Simulation summary

## association complex formed by ZrCl4 and SiH(CH3)3 in the gas phase before they exchange ligands to yield ZrHCl3 and SiCl(CH3)3, total electron spin 0
r²SCAN-D4//ωB97X-D3(BJ) results
remark: not checked against measurements
enthalpy at 298 K relative to the separated reactants: -28.4 kJ/mol

## encounter complex of W(CO)5 and N2H4 en route to the oxidative-addition product W(NH2)2(CO)5 in the gas phase, total electron spin 0
r²SCAN-D4//ωB97X-D3(BJ) results
remark: not checked against measurements
enthalpy at 298 K relative to the separated reactants: -144.5 kJ/mol

## the reactant complex of the gas-phase reaction HfCpCl3 + SiF(OSiH3)3 → HfCpCl2F + SiCl(OSiH3)3, singlet; second reactant: a molecular model of a fluoride; surface modeled: silica
PW6B95-D3(BJ)//ωB97X-D3(BJ) results
remark: not checked against measurements
enthalpy at 298 K relative to the separated reactants: -38.6 kJ/mol

## the reactant complex of the gas-phase silylation RuCl2(CO)3 + SiH4 → Ru(SiH3)Cl(CO)3 + HCl, singlet
ωB97M-V//ωB97X-D3(BJ) results
remark: not checked against measurements
enthalpy at 298 K relative to the separated reactants: -69.7 kJ/mol

## reactant complex of the gas-phase reaction Hf(CH3O)3Cp + B(OH)(OSiH3)2 → Hf(OB(OSiH3)2)(CH3O)3 + CpH, singlet; second reactant: a molecular model of boron's hydroxyl; surface modeled: silica
ωB97M-V//ωB97X-D3(BJ) results
remark: not checked against measurements
enthalpy at 298 K relative to the separated reactants: -83.5 kJ/mol

## product complex of the gas-phase protolysis CoCp2 + HCOOH → Co(HCOO)Cp + CpH, spin multiplicity 2
PBE0-D3(BJ)//ωB97X-D3(BJ) results
remark: not checked against measurements
enthalpy at 298 K relative to the separated reactants: 12.0 kJ/mol

## reactant complex (RC) for the addition reaction MoOCl3 + CH3OH → Mo(CH3O)(OH)Cl3 in the gas phase, spin multiplicity 2
PW6B95-D3(BJ)//ωB97X-D3(BJ) results
remark: not checked against measurements
enthalpy at 298 K relative to the separated reactants: -92.8 kJ/mol

## intermediate of the gas-phase ligand exchange Rh(CH2CHCHCH2)Cp + Al(CH3)3 → Rh(CH2CHCHCH2)(CH3) + Al(CH3)2Cp, singlet state, old and new bonds both present
PW6B95-D3(BJ)//ωB97X-D3(BJ) results
remark: not checked against measurements
enthalpy at 298 K relative to the separated reactants: 25.2 kJ/mol

## intermediate complex in the ligand exchange InCl3 + AlH3 → InHCl2 + AlH2Cl in the gas phase, singlet state, old and new bonds both present
r²SCAN-D4//ωB97X-D3(BJ) results
remark: not checked against measurements
enthalpy at 298 K relative to the separated reactants: -144.4 kJ/mol

## reactant complex of the gas-phase reaction MoOF4 + cyclo[NHSiH2NHSiH2] → Mo(cyclo[NSiH2NHSiH2])(OH)F4, singlet; second reactant: a molecular model of a silazane ring of two Si; surface modeled: silicon nitride
PW6B95-D3(BJ)//ωB97X-D3(BJ) results
remark: not checked against measurements; a structure keeps a stray imaginary mode
enthalpy at 298 K relative to the separated reactants: -43.7 kJ/mol

## reactant complex of the gas-phase reaction HfCpCl3 + HOSiH2OSiH2OH → Hf(OSiH2OSiH2OH)Cl3 + CpH, singlet; second reactant: a molecular model of a pair of neighbouring silanols; surface modeled: silica
r²SCAN-D4//ωB97X-D3(BJ) results
remark: not checked against measurements
enthalpy at 298 K relative to the separated reactants: -81.9 kJ/mol

## pre-reactive complex for the silylation reaction AlH(CH3)2 + Si2Cl6 → AlH(SiCl3)(CH3) + SiCl3CH3 in the gas phase, total electron spin 0
r²SCAN-D4//ωB97X-D3(BJ) results
remark: not checked against measurements
enthalpy at 298 K relative to the separated reactants: -26.9 kJ/mol

## reactant complex of the gas-phase reaction HfCp2Cl2 + Si(OH)(NH2)3 → Hf(OSi(NH2)3)CpCl2 + CpH, singlet; second reactant: a molecular model of a silanol on nitride; surface modeled: silicon nitride
r²SCAN-D4//ωB97X-D3(BJ) results
remark: not checked against measurements
enthalpy at 298 K relative to the separated reactants: -32.3 kJ/mol

## post-reactive complex in the gas-phase abstraction reaction of MoCl4 with CH3 to give MoCl3 and CH3Cl, S = 3/2
PBE0-D3(BJ)//ωB97X-D3(BJ) results
remark: not checked against measurements
enthalpy at 298 K relative to the separated reactants: -43.7 kJ/mol

## reactant complex of the gas-phase oxidative addition Rh(C2H4)(acac) + CH3CH2I → Rh(C2H4)(C2H5)(acac)I, singlet; acac: acetylacetonate
PBE0-D3(BJ)//ωB97X-D3(BJ) results
remark: not checked against measurements
enthalpy at 298 K relative to the separated reactants: -105.9 kJ/mol

## pre-reaction complex for the gas-phase abstraction reaction NbF5 + CH3 → NbF4 + CH3F, spin multiplicity 2
PBE0-D3(BJ)//ωB97X-D3(BJ) results
remark: not checked against measurements
enthalpy at 298 K relative to the separated reactants: -20.3 kJ/mol

## reactant complex of the gas-phase reaction MoCl5 + cyclo[NHSiH2NHSiH2] → Mo(cyclo[NSiH2NHSiH2])Cl4 + HCl, doublet; second reactant: a molecular model of a silazane ring of two Si; surface modeled: silicon nitride
ωB97M-V//ωB97X-D3(BJ) results
remark: not checked against measurements; a structure keeps a stray imaginary mode
enthalpy at 298 K relative to the separated reactants: -91.7 kJ/mol

## the reactant complex of the gas-phase reaction CoCp(CO) + Si(NH2)(OSiH3)3 → CoH(NHSi(OSiH3)3)Cp(CO), triplet; second reactant: a molecular model of an amino group on oxide; surface modeled: silicon oxynitride
PBE0-D3(BJ)//ωB97X-D3(BJ) results
remark: not checked against measurements
enthalpy at 298 K relative to the separated reactants: -55.4 kJ/mol

## product complex for the gas-phase ligand-exchange reaction TaF5 + AlH(CH3)2 → TaHF4 + Al(CH3)2F, total electron spin 0
PW6B95-D3(BJ)//ωB97X-D3(BJ) results
remark: not checked against measurements
enthalpy at 298 K relative to the separated reactants: -153.9 kJ/mol

## reactant complex of the gas-phase addition MoO2(acac)2 + H2O → MoO(acac)2(OH)2, singlet; acac: acetylacetonate
r²SCAN-D4//ωB97X-D3(BJ) results
remark: not checked against measurements
enthalpy at 298 K relative to the separated reactants: -31.3 kJ/mol

## product complex for the gas-phase ligand-exchange reaction NbBr5 + AlH(CH3)2 → NbHBr4 + Al(CH3)2Br, total electron spin 0
r²SCAN-D4//ωB97X-D3(BJ) results
remark: not checked against measurements
enthalpy at 298 K relative to the separated reactants: -127.1 kJ/mol

## product complex for the gas-phase ligand-exchange reaction TaF5 + Al(CH3)3 → Ta(CH3)F4 + Al(CH3)2F, total electron spin 0
PBE0-D3(BJ)//ωB97X-D3(BJ) results
remark: not checked against measurements
enthalpy at 298 K relative to the separated reactants: -131.3 kJ/mol

## oxidative-addition intermediate in the homogeneous gas reaction between Pt(PF3)3 and H2 that produces PtH2(PF3)3, singlet state, old and new bonds both present
r²SCAN-D4//ωB97X-D3(BJ) results
remark: not checked against measurements
enthalpy at 298 K relative to the separated reactants: -4.2 kJ/mol

## the product complex of the gas-phase ligand exchange InCp + Al(CH3)3 → In(CH3) + Al(CH3)2Cp, singlet
PBE0-D3(BJ)//ωB97X-D3(BJ) results
remark: not checked against measurements
enthalpy at 298 K relative to the separated reactants: 47.0 kJ/mol